Computed values

migration of the N atom deeper into W at its (110) surface, the most weakly bound atom of an adsorbed layer of 5.3 N atoms/nm² (3 per cell), with the others left on the surface, from its most stable site on the surface to that up to 2.15 Å deep by RPBE on rescaled rev-vdW-DF2 geometries (remark: not checked against measurements) => overall energy barrier without zero-point correction 2.74 eV
gaseous GaCl2(SMe), name: dichloro(methanethiolato)gallium by binary-encounter-Bethe (BEB) theory on Hartree-Fock orbitals with an ωB97M-V threshold (remark: not checked against measurements) => total ionisation cross section σ_ion for 70 eV electrons 14.8 Å², total ionisation cross section σ_ion for 100 eV electrons 14.2 Å², total ionisation cross section σ_ion for 200 eV electrons 11.2 Å², total ionisation cross section σ_ion for 500 eV electrons 6.63 Å², total ionisation cross section σ_ion for 1000 eV electrons 4.07 Å²
TiN(100) (clean surface), reaction [C5HF6O2]* + Ru(tmm)(CO)3 → [C5HF6O2]Ru(tmm)(CO)2* + CO (Ru(tmm)(CO)3 = tricarbonyl(trimethylenemethane)ruthenium) at a full inhibitor layer of hexafluoroacetylacetone (enol) (bound by Hhfac → C5HO2F6* + ½ H2; 2.8 per nm²), 1.78 nm² cell by r2SCAN+rVV10 (remark: not checked against measurements; from a constrained structure, not a true saddle) => transition-state level, with the zero of energy at the separated reactants 5.09 eV
amorphous In-Zn mixed oxide with a molar In-to-Zn ratio of 2:1, O atom (bonded to 2 In and 2 Zn at 1.98 to 2.21 Å), defect-free, quenched sample 2 by r2SCAN with semicore states (remark: such values missed their lab check; a learned potential made the glass) => ¹⁷O quadrupole coupling constant (C_Q) -3.11 MHz
non-crystalline InGaZnO4, In atom (bonded to 6 O; 3.39 Å from the defect) at interstitial H (charge -1; as a hydroxyl; nearest metals Zn at 2.3 Å, Zn at 2.5 Å, Zn at 2.6 Å, In at 2.7 Å and Ga at 3.3 Å) by r2SCAN (remark: not checked against measurements; a learned potential made the glass; it may ionize in a larger cell; metals trap two of the electrons, and in HSE06 such forms are almost never as stable as charge +1; without the cell's charged background, about 0.2 eV higher per unit of positive charge; with the core hole its sign may differ) => initial-state In 1s binding energy relative to the average for indium in the defect-free film -0.17 eV, initial-state ΔBE(In 1s) vs. the same atom without the defect 0.02 eV
the aqueous cleavage of the Si-C bond of Si(OH)3-C(SiH3)3 (a cluster model of SiC or SiCO) by acid hydrolysis with H3O⁺, 3 further explicit waters, etchant at 1 mol/L, associative path by LC-ωPBE-D3(BJ)/SMD//B3LYP-D4 (remark: this method missed its lab check; probably too high, as the hydronium must stay beside the bond) => overall free-energy barrier ΔG‡ (25 °C, largest climb from the reactants or any earlier minimum) 186.9 kJ mol⁻¹, log10 k (Eyring, per bond, k in s⁻¹, 25 °C, 1 M etchant) -19.9
Al(CH3COCHCOCH3)3 in solid form, molecular crystal, space group P21/c, 4 formula units per primitive cell by PBE0-D4//rev-vdW-DF2 (remark: the same calculation in rev-vdW-DF2 missed its lab check on differences between like compounds; melting and decomposition are ignored; this method overstates metal-organics' vapor pressures, on average over tenfold; a very soft mode may overstate the entropy and pressure) => log₁₀[p_vap(25 °C)/Pa] -0.9, log₁₀[p_vap(75 °C)/Pa] 2.1, log₁₀[p_vap(125 °C)/Pa] 4.4, log₁₀[p_vap(175 °C)/Pa] 6.1, T_sub(P_vap = 1 Torr) 348 K
Ca- and Nb-codoped o-ZrO2 (Pca2₁), Ca at 3.12% and Nb at 6.25% of the cation sublattice, stress-free, one quasi-random Zr29Nb2CaO64 cell, single domain, axis 1 the long one and 3 along the polarization as counted from fluorite by r2SCAN+rVV10 (remark: not checked against measurements) => d33 -2.6 pm/V, d31 -3.2 pm/V, d32 -3.2 pm/V, d15 -2.9 pm/V, d24 9.3 pm/V, clamped-film piezoelectric coefficient d33,f along c -4.53 pm/V
amorphous In-Ga mixed oxide with a molar In-to-Ga ratio of 1:5, In atom (neighbours O at 2.10, 2.11, 2.17, 2.18, 2.23 and 2.64 Å; nearest metal In at 3.24 Å; 3.74 Å from the defect) at an O vacancy holding one H (charge 0; as H on metal; the missing O was bonded to 1 In and 2 Ga; nearest metals Ga at 1.8 Å, Ga at 2.0 Å, In at 2.1 Å, Ga at 3.6 Å and Ga at 3.6 Å) by HSE06 on r2SCAN geometries (remark: a learned potential made the glass; it may ionize in a larger cell; this form is never the stable one in HSE06) => site-projected s spin magnetisation (PAW sphere) 0.004 electrons, spin-up minus spin-down p occupancy of the atom's PAW sphere 0.002 electrons, atomic d spin population ρd within the PAW radius 0.000 electrons
polar orthorhombic (Pca21) ZrO2 with Ti on 6.25% of the cation sites, (001) film at -2% biaxial strain, one quasi-random Zr30Ti2O64 cell by r2SCAN+rVV10 => mean Born charge of titanium 5.26 e, mean Born charge of zirconium 5.40 e, mean Born charge of oxygen -2.70 e
[Pd(C2H8N2)(H2O)2]2+ cation in aqueous media, square planar, singlet, ligand bound by 2 amine N; ligand, in any protonation state: ethylenediamine by ωB97M-V/SMD//B3LYP-D4 with no outer waters => E_HOMO -10.360 eV, orbital energy of the possibly diffuse LUMO -0.247 eV, solvation free energy (continuum model) -875.3 kJ mol⁻¹, dipole moment relative to the centre of mass 2.96 D
decomposition of CNH* into CN* and H* over the Mo/Si-terminated (110) facet of MoSi2 in its tetragonal phase by rev-vdW-DF2 (remark: not checked against measurements) => ΔE of reaction with adsorbates at infinite separation 0.33 eV